According to vdW-DF, La₂ScAlO₆ in P4/mmm has a mh* (harmonic average over directions) of 0.781 m₀.

At the r²SCAN level, monoclinic hafnium oxide (+1.2% biaxial strain in the (001) plane) (remark: doubtful) shows a mh* (harmonic average over directions) of 2.425 m₀ and a strain energy Es of 4.391 meV atom⁻¹.

At the r2SCAN+rVV10 level, Cd₃SeTe₂ in Imm2 (+1.5% biaxial strain in the (010) plane, other dimensions held) shows a mh* (harmonic average over directions) of 0.208 m₀, a strain energy Es of 3.907 meV atom⁻¹ and a ⟨σ∥⟩ (tension positive) of 1.454 GPa.

At the GGA-PBE level, Ba₂ZrTiO₆ in P4/mmm (-1.5% biaxial strain in the (110) plane, other dimensions held) (remark: doubtful) shows a mh* (harmonic average over directions) of 1.333 m₀.

According to GGA-PBE, BaSrTi2O6 in P4/mmm (remark: doubtful) has a mh* (harmonic average over directions) of 1.155 m₀.

At the GGA-PBEsol level, Tl₂TeCl₆ in Fm3̄m shows a mh* (harmonic average over directions) of 7.040 m₀.

At the SCAN level, Zr₃SiO₈ in Amm2 (on the lattice of Zr3TiO8) shows a mh* (harmonic average over directions) of 2.905 m₀.

At the r2SCAN+D3(BJ)-ATM level, aluminum niobate in Pbcn shows a mh* (harmonic average over directions) of 1.483 m₀.

At the GGA-PBE level, a free-standing 2D crystal of ZrPI (+2% biaxial strain in its plane) shows a mh* (harmonic average over directions) of 0.367 m₀.

According to GGA-PBEsol, InGa2AlS6 in R3 has a mh* (harmonic average over directions) of 0.600 m₀.

At the GLLB-SC level, BiAlO₃ in R3m (at 7.5 GPa) shows a mh* (harmonic average over directions) of 0.881 m₀.

At the GGA-PBE level, a free-standing 2D crystal of gallium telluride (remark: doubtful) shows a mh* (harmonic average over directions) of 2.191 m₀.